First-principles data

Task: estimate the r2SCAN+rVV10//rev-vdW-DF2 result for the reaction Ru(tmm)(CO)3* + O* → Ru(tmm)(CO)2* + CO2* on Ru(0001) precovered with 10.1 O per nm² (1.59 nm² cell, tmm: trimethylenemethane) (remark: the same calculation in rev-vdW-DF2 missed its lab check on clean surfaces' barriers; the barrier may be far too high, as the path may not begin at the reactant's lowest pose; the barrier may be too low, as DFT didn't follow the whole path; DFT didn't follow the whole path).
Answer: barrier height from the separately adsorbed reactants 1.88 eV

Task: estimate the optB88-vdW//rev-vdW-DF2 result for the elementary step CHCHO* + O* → CCHO* + OH* on Mo(321) (remark: the same calculation in rev-vdW-DF2 missed its lab check).
Answer: barrier height from the separately adsorbed reactants 1.23 eV

Q: What does optB88-vdW//rev-vdW-DF2 give for cyclo[CH(O)CH$_{2}$CHCHCHCH]* + O* → cyclo[CH(O)CHCHCHCHCH]* + OH* on Rh(111) (remark: the same calculation in rev-vdW-DF2 missed its lab check; a lower path, on which other bonds change too, may exist)?
A: The barrier height from the separately adsorbed reactants is 1.29 eV.

Task: estimate the rev-vdW-DF2 result for the elementary step CCH$_{2}$CH$_{2}$CCCH$_{2}$CHC* + O* → CCH$_{2}$CH$_{2}$CCCHCHC* + OH* on Ir(111) (remark: this method missed its lab check; a much lower path may exist).
Answer: barrier height from the separately adsorbed reactants 1.47 eV